Computed values

We ran HSE06 hybrid DFT on an As substitutional on Se (As_Se) in hexagonal CdSe (1/18 substitution) (remark: doubtful) and found that its net spin moment of the cell is 1 μB.

When a neutral Ti vacancy (V_Ti) in cubic TiInF4 (P-43m) (24-atom supercell) is calculated with DFT (PBEsol), the net spin moment of the cell is 0.000 μB.

When Pb substituting for In in InGa2AlO6 (R3) (1 in 4) is calculated with PBE+D3(BJ) (remark: doubtful), the net spin moment of the cell is 0.926 μB.

We ran r²SCAN+D3(BJ)-ATM on N substituting for O (3-fold site) in ZrO2 (Pca21) (1 in 16) and found that its net spin moment of the cell is 1 μB and its largest spin moment on one atom is 0.649 μB.

We ran PBEsol+D3 on Sn substituting for Sb in a sheet of BiSbTe3 (1 in 4) (remark: doubtful: the moment doesn't fit the electron count, so bands are partly filled on this k-mesh) and found that its net spin moment of the cell is 0.768 μB and its largest spin moment on one atom is 0.109 μB.

When a neutral Te vacancy (V_Te) (next to 3 Mn and 1 Zn) in rhombohedral ZnMnTe2 (R3m) (28-atom supercell) is calculated with DFT-LDA (remark: not the ground state; doubtful), the net spin moment of the cell is 35 μB.

We ran r²SCAN+rVV10 on an Ag substitutional on Cu (Ag_Cu) in tetragonal CuCdF4 (I4/mcm) (1/4 substitution) and found that its net spin moment of the cell is 2 μB and its largest spin moment on one atom is 0.774 μB.

When a neutral vanadium self-interstitial in monoclinic V3Bi3N8 (Pm) (28-atom supercell) is calculated with AM05, the net spin moment of the cell is 0.962 μB and the largest spin moment on one atom is 0.237 μB.

We ran r2SCAN meta-GGA on a Sn substitutional on Si (Sn_Si) in epsilon-FeSi (P2_13) (1/16 substitution) (remark: doubtful: the moment doesn't fit the electron count, so bands are partly filled on this k-mesh) and found that its net spin moment of the cell is 17.55 μB and its largest spin moment on one atom is 1.811 μB.

When a neutral N vacancy (3-fold site) in Al2InN3 (Cmc21) (48-atom cell) is calculated with HSE06 hybrid DFT (remark: doubtful), the net spin moment of the cell is 0.500 μB and the largest spin moment on one atom is 0.014 μB.

When C substituting for N (site 4 of 4) in Hf3Zr3N4O6 (Cm) (12.5% C) is calculated with DFT (PBEsol), the net spin moment of the cell is 1 μB and the largest spin moment on one atom is 0.398 μB.

We ran DFT (PBEsol) on a Ga substitutional on Ge (Ga_Ge) (site 1 of 2) in monoclinic SnGe2N4 (P2_1/m) (1/12 substitution) (remark: doubtful) and found that its net spin moment of the cell is 0.195 μB and its largest spin moment on one atom is 0.164 μB.